Computed values

When Br₃Np [P6₃/m] (+0.8% (0001) biaxial strain) is calculated with HSE03, the calculated bandgap is 3.0 eV.

When Mo4CrMn3 [P4/mmm] (on the lattice of V4CrMn3) is calculated with BEEF-vdW, the calculated bandgap is 0.0 eV.